First-principles data

Task: estimate the r2SCAN meta-GGA result for Ta8Cu3S24 [No. 6].
Answer: N(EF) 0.14 per eV per atom

Q: What does r2SCAN meta-GGA give for ScRhGa [P-62m]?
A: The N(EF) is 0.59 per eV per atom.

Task: estimate the r2SCAN meta-GGA result for TiTa2Nb5 [I4/mmm].
Answer: N(EF) 1.54 per eV per atom

Task: estimate the r2SCAN meta-GGA result for Cu2Ir3Mg3B [No. 189].
Answer: N(EF) 0.37 per eV per atom

Q: What does r2SCAN meta-GGA give for Ga2MgSc [No. 123]?
A: The N(EF) is 0.27 per eV per atom.

Task: estimate the r2SCAN meta-GGA result for AgBaO2 [No. 123].
Answer: N(EF) 0.15 per eV per atom

Q: What does r2SCAN meta-GGA give for Pd5SrAs3 [No. 63]?
A: The N(EF) is 0.38 per eV per atom.

Task: estimate the r2SCAN meta-GGA result for Pt2CaSi4 [No. 62].
Answer: N(EF) 0.095 per eV per atom

Q: What does r2SCAN meta-GGA give for AlHf4Ge [No. 97]?
A: The N(EF) is 0.58 per eV per atom.

Q: What does r2SCAN meta-GGA give for RhCa4Sr [No. 71]?
A: The N(EF) is 0.77 per eV per atom.

Q: What does r2SCAN meta-GGA give for V8Nb3Zr [No. 156]?
A: The N(EF) is 1.27 per eV per atom.

Task: estimate the r2SCAN meta-GGA result for Mn2LuSi2 [No. 139].
Answer: N(EF) 0.37 per eV per atom

Q: What does r2SCAN meta-GGA give for MoFe2Ni9 [P4/mmm]?
A: The N(EF) is 0.65 per eV per atom.

Q: What does r2SCAN meta-GGA give for Pt2La [No. 191]?
A: The N(EF) is 1.06 per eV per atom.

Q: What does r2SCAN meta-GGA give for ZnPt2RhBa8 [No. 10]?
A: The N(EF) is 0.53 per eV per atom.

Q: What does r2SCAN meta-GGA give for BiAuAg [No. 216]?
A: The N(EF) is 0.32 per eV per atom.